Computed values

formula; theory; remark; Ea,fwd (from the adjacent pre-TS minimum) [eV]; barrier of the reverse reaction from the nearest minimum on the product side of the transition state [eV]
the reaction cyclo[CH2CHCHCHCHCH]* → C6H6* + H* on tetragonal WSi2(112); non-spin-polarized r²SCAN+rVV10//rev-vdW-DF2; "the same calculation in rev-vdW-DF2 missed its lab check; these minima needn't be the lowest"; 0.285; 0.623